Calculated properties

r2SCAN run on a-InGaZnO (In:Ga:Zn = 2:3:1), In atom (bonded to 6 O; 2.85 Å from the defect) at an O vacancy holding two H (charge +2; as one H on metal and a hydroxyl; the missing O was bonded to 1 In and 2 Ga; nearest metals Ga at 1.9 Å, In at 2.1 Å, Ga at 2.5 Å, In at 3.1 Å and Ga at 3.5 Å) (remark: such values missed their lab check, which had only other elements; a learned potential made the glass) finished: ¹¹⁵In quadrupole coupling C_Q (eQV_zz/h) = -254 MHz, quadrupole asymmetry parameter η = 0.43
LAK on r2SCAN geometries run on amorphous ternary oxide containing indium and gallium in a mole ratio of 3 to 1, In atom (bonded to 4 O; 3.55 Å from the defect) at an O vacancy holding two H (charge 0; as two H on metals; the missing O was bonded to 3 In and 1 Ga; nearest metals Ga at 2.1 Å, In at 2.2 Å, In at 2.2 Å, In at 2.3 Å and In at 3.6 Å) (remark: such values missed their lab check, which had only other elements; a learned potential made the glass) finished: ¹¹⁵In quadrupole coupling C_Q (eQV_zz/h) = 210 MHz
LAK on r2SCAN geometries run on a-InGaZnO (In:Ga:Zn = 3:2:1), In atom (bonded to 5 O and 1 H; to 5 O without the defect; 2.15 Å from the defect) at an O vacancy holding one H (charge -1; as H on metal; the missing O was bonded to 1 In and 2 Ga; nearest metals Ga at 1.8 Å, In at 2.4 Å, Ga at 2.8 Å, In at 3.4 Å and Ga at 3.5 Å) (remark: such values missed their lab check, which had only other elements; a learned potential made the glass; it may ionize in a larger cell; metals trap two of the electrons, and in HSE06 such forms are almost never as stable as charge +1) finished: ¹¹⁵In quadrupole coupling C_Q (eQV_zz/h) = 228 MHz
LAK on r2SCAN geometries run on amorphous ternary oxide containing indium and zinc in a mole ratio of 5 to 1, In atom (bonded to 5 O; 2.82 Å from the defect) at an O vacancy with one H 2.8 Å away (charge -1; as H on metal; the missing O was bonded to 3 In; the metals nearest to the vacant site are In at 1.5 Å, In at 1.9 Å, In at 2.3 Å, In at 2.8 Å and In at 3.4 Å) (remark: such values missed their lab check, which had only other elements; a learned potential made the glass; metals trap two of the electrons, and in HSE06 such forms are almost never as stable as charge +1) finished: ¹¹⁵In quadrupole coupling C_Q (eQV_zz/h) = 226 MHz
HSE06 on r2SCAN geometries run on amorphous ternary oxide containing indium and gallium in a mole ratio of 2 to 1, In atom (bonded to 5 O and 1 H; to 5 O without the defect; 2.09 Å from the defect) at interstitial H (charge -1; as H on metal; nearest metals Ga at 1.6 Å, In at 2.1 Å, Ga at 3.0 Å, Ga at 3.1 Å and Ga at 3.4 Å) (remark: such values missed their lab check, which had only other elements; a learned potential made the glass; usually not the lowest form at this charge) finished: ¹¹⁵In quadrupole coupling C_Q (eQV_zz/h) = -237 MHz
LAK on r2SCAN geometries run on amorphous ternary oxide containing indium and zinc in a mole ratio of 2 to 1, In atom (bonded to 5 O at 2.07 to 2.30 Å), undefected host, quenched structure no. 4 (remark: such values missed their lab check, which had only other elements; a learned potential made the glass) finished: ¹¹⁵In quadrupole coupling C_Q (eQV_zz/h) = 101 MHz
LAK on r2SCAN geometries run on a-InGaZnO (In:Ga:Zn = 5:1:6), In atom (bonded to 6 O at 2.14 to 2.35 Å), undefected host, quenched structure no. 6 (remark: such values missed their lab check, which had only other elements; a learned potential made the glass) finished: ¹¹⁵In quadrupole coupling C_Q (eQV_zz/h) = 80 MHz
r2SCAN run on amorphous In-Ga-Zn oxide (In:Ga:Zn = 4:1:1), In atom (with a share of the trapped electrons; neighbours O at 2.13, 2.19, 2.21 and 2.24 Å; nearest metal In at 2.87 Å; 4.19 Å from the defect) at interstitial H (charge -1; as a hydroxyl; nearest metals In at 2.5 Å, In at 2.5 Å, Zn at 2.5 Å, In at 2.8 Å and In at 3.0 Å) (remark: such values missed their lab check, which had only other elements; a learned potential made the glass; metals trap two of the electrons, and in HSE06 such forms are almost never as stable as charge +1; includes a lasting rearrangement of the glass; the sign means little, as η is near 1) finished: ¹¹⁵In quadrupole coupling C_Q (eQV_zz/h) = -135 MHz, quadrupole asymmetry parameter η = 0.81
r2SCAN run on amorphous In-Ga oxide (In:Ga = 1:1), In atom (bonded to 5 O; 3.69 Å from the defect) at an O vacancy (charge 0; the missing O was bonded to 2 In and 1 Ga; nearest metals Ga at 1.6 Å, In at 2.0 Å, In at 2.3 Å, In at 3.6 Å and In at 3.7 Å) (remark: such values missed their lab check, which had only other elements; a learned potential made the glass) finished: ¹¹⁵In quadrupole coupling C_Q (eQV_zz/h) = -162 MHz, quadrupole asymmetry parameter η = 0.49
HSE06 on r2SCAN geometries run on non-crystalline InGaZnO4 formed by cooling at 3 kelvin per picosecond, In atom (bonded to 5 O; 2.67 Å from the defect) at interstitial H (charge +1; as a hydroxyl; nearest metals Ga at 2.2 Å, Zn at 2.4 Å, Zn at 2.4 Å, Zn at 2.5 Å and In at 2.7 Å) (remark: such values missed their lab check, which had only other elements; a learned potential made the glass) finished: ¹¹⁵In quadrupole coupling C_Q (eQV_zz/h) = -225 MHz
r2SCAN run on amorphous In-Ga-Zn oxide (In:Ga:Zn = 2:1:3), In atom (bonded to 6 O; 2.46 Å from the defect) at interstitial H (charge -1; as a hydroxyl; nearest metals In at 2.3 Å, In at 2.5 Å, Zn at 2.5 Å, Zn at 2.6 Å and Zn at 2.7 Å) (remark: such values missed their lab check, which had only other elements; a learned potential made the glass; metals trap two of the electrons, and in HSE06 such forms are almost never as stable as charge +1) finished: ¹¹⁵In quadrupole coupling C_Q (eQV_zz/h) = -218 MHz, quadrupole asymmetry parameter η = 0.72
HSE06 on r2SCAN geometries run on amorphous form of In2O3, In atom (neighbours O at 2.10, 2.19, 2.20 and 2.39 Å; H at 1.75 Å; nearest metal In at 3.41 Å; 1.75 Å from the defect) at an O vacancy with one H 2.8 Å away (charge -1; as H on metal; the missing O was bonded to 4 In; the metals nearest to the vacant site are In at 1.8 Å, In at 2.1 Å, In at 2.1 Å, In at 2.6 Å and In at 3.7 Å) (remark: such values missed their lab check, which had only other elements; a learned potential made the glass; it may ionize in a larger cell; metals trap two of the electrons, and in HSE06 such forms are almost never as stable as charge +1; the sign means little, as η is near 1) finished: ¹¹⁵In quadrupole coupling C_Q (eQV_zz/h) = -462 MHz, quadrupole asymmetry parameter η = 0.91
HSE06 on r2SCAN geometries run on a-InGaZnO (In:Ga:Zn = 10:1:1), In atom (bonded to 4 O; to 5 O without the defect; 2.42 Å from the defect) at an O vacancy (charge 0; the missing O was bonded to 3 In and 1 Ga; nearest metals Ga at 1.7 Å, In at 1.9 Å, In at 2.4 Å, In at 2.9 Å and In at 3.5 Å) (remark: such values missed their lab check, which had only other elements; a learned potential made the glass) finished: ¹¹⁵In quadrupole coupling C_Q (eQV_zz/h) = 234 MHz
LAK on r2SCAN geometries run on a-InGaZnO (In:Ga:Zn = 3:1:1), In atom (bonded to 5 O; 3.05 Å from the defect) at interstitial H (charge -1; as H on metal; nearest metals Zn at 1.9 Å, In at 1.9 Å, In at 2.1 Å, In at 3.1 Å and In at 3.2 Å) (remark: such values missed their lab check, which had only other elements; a learned potential made the glass; usually not the lowest form at this charge; includes a lasting rearrangement of the glass) finished: ¹¹⁵In quadrupole coupling C_Q (eQV_zz/h) = -270 MHz
HSE06 on r2SCAN geometries run on a-InGaZnO (In:Ga:Zn = 5:1:3), In atom (bonded to 5 O; to 6 O without the defect; 2.46 Å from the defect) at an O vacancy (charge +2; the missing O was bonded to 2 In and 2 Zn; nearest metals In at 2.3 Å, In at 2.5 Å, Zn at 2.5 Å, Zn at 2.7 Å and Zn at 2.8 Å) (remark: such values missed their lab check, which had only other elements; a learned potential made the glass; includes a lasting rearrangement of the glass) finished: ¹¹⁵In quadrupole coupling C_Q (eQV_zz/h) = -277 MHz
r2SCAN run on a-InGaZnO (In:Ga:Zn = 1:2:1), In atom (bonded to 4 O; to 5 O without the defect; 2.23 Å from the defect) at an O vacancy (charge 0; the missing O was bonded to 2 In and 1 Ga; nearest metals Zn at 1.5 Å, Ga at 1.8 Å, In at 2.2 Å, In at 2.4 Å and In at 3.7 Å) (remark: such values missed their lab check, which had only other elements; a learned potential made the glass) finished: ¹¹⁵In quadrupole coupling C_Q (eQV_zz/h) = -252 MHz, quadrupole asymmetry parameter η = 0.50
HSE06 on r2SCAN geometries run on amorphous ternary oxide containing indium and zinc in a mole ratio of 1 to 3, In atom (bonded to 6 O; 3.61 Å from the defect) at an O vacancy with one H 3.9 Å away (charge -1; as H on metal; the missing O was bonded to 1 In and 3 Zn; the metals nearest to the vacant site are Zn at 1.5 Å, Zn at 1.7 Å, Zn at 1.8 Å, Zn at 2.6 Å and Zn at 2.9 Å) (remark: such values missed their lab check, which had only other elements; a learned potential made the glass; metals trap two of the electrons, and in HSE06 such forms are almost never as stable as charge +1) finished: ¹¹⁵In quadrupole coupling C_Q (eQV_zz/h) = 149 MHz
r2SCAN with semicore states run on amorphous ternary oxide containing indium and zinc in a mole ratio of 1 to 1, In atom (bonded to 5 O at 2.09 to 2.35 Å), undefected host, quenched structure no. 6 (remark: such values missed their lab check, which had only other elements; a learned potential made the glass) finished: ¹¹⁵In quadrupole coupling C_Q (eQV_zz/h) = -147 MHz
HSE06 on r2SCAN geometries run on amorphous In-Ga-Zn oxide (In:Ga:Zn = 2:1:2), In atom (bonded to 5 O; 3.43 Å from the defect) at an O vacancy holding one H (charge +1; as H on metal; the missing O was bonded to 2 Ga and 1 Zn; nearest metals Ga at 1.7 Å, Zn at 2.1 Å, Ga at 2.8 Å, Zn at 2.9 Å and In at 3.4 Å) (remark: such values missed their lab check, which had only other elements; a learned potential made the glass; includes a lasting rearrangement of the glass) finished: ¹¹⁵In quadrupole coupling C_Q (eQV_zz/h) = 111 MHz
HSE06 on r2SCAN geometries run on a-InGaZnO (In:Ga:Zn = 1:3:6), In atom (bonded to 5 O; 3.08 Å from the defect) at interstitial H (charge -1; as H on metal; nearest metals Zn at 1.7 Å, Ga at 1.9 Å, Ga at 2.8 Å, In at 2.8 Å and Zn at 2.9 Å) (remark: such values missed their lab check, which had only other elements; a learned potential made the glass; usually not the lowest form at this charge) finished: ¹¹⁵In quadrupole coupling C_Q (eQV_zz/h) = 113 MHz
r2SCAN with semicore states run on a-InGaZnO (In:Ga:Zn = 1:3:2), In atom (bonded to 6 O at 2.08 to 2.42 Å), undefected host, quenched structure no. 8 (remark: such values missed their lab check, which had only other elements; a learned potential made the glass) finished: ¹¹⁵In quadrupole coupling C_Q (eQV_zz/h) = -123 MHz
HSE06 on r2SCAN geometries run on a-InGaZnO (In:Ga:Zn = 2:1:1), In atom (bonded to 5 O; to 6 O without the defect; 2.52 Å from the defect) at an O vacancy (charge +2; the missing O was bonded to 3 In and 1 Ga; nearest metals In at 2.2 Å, In at 2.3 Å, Ga at 2.4 Å, In at 2.5 Å and In at 3.3 Å) (remark: such values missed their lab check, which had only other elements; a learned potential made the glass) finished: ¹¹⁵In quadrupole coupling C_Q (eQV_zz/h) = -150 MHz
LAK on r2SCAN geometries run on amorphous ternary oxide containing indium and gallium in a mole ratio of 1 to 2, In atom (bonded to 5 O; to 6 O without the defect; 2.68 Å from the defect) at an O vacancy holding one H (charge +1; as H on metal; the missing O was bonded to 3 In and 1 Ga; nearest metals Ga at 1.9 Å, In at 2.1 Å, In at 2.3 Å, In at 2.7 Å and In at 3.6 Å) (remark: such values missed their lab check, which had only other elements; a learned potential made the glass) finished: ¹¹⁵In quadrupole coupling C_Q (eQV_zz/h) = 205 MHz
r2SCAN run on amorphous ternary oxide containing indium and zinc in a mole ratio of 1 to 2, In atom (bonded to 6 O; 3.56 Å from the defect) at an O vacancy holding one H (charge -1; as H on metal; the missing O was bonded to 4 Zn; nearest metals Zn at 1.7 Å, Zn at 1.7 Å, Zn at 1.9 Å, Zn at 2.3 Å and Zn at 3.2 Å) (remark: such values missed their lab check, which had only other elements; a learned potential made the glass; it may ionize in a larger cell; metals trap two of the electrons, and in HSE06 such forms are almost never as stable as charge +1) finished: ¹¹⁵In quadrupole coupling C_Q (eQV_zz/h) = 265 MHz, quadrupole asymmetry parameter η = 0.68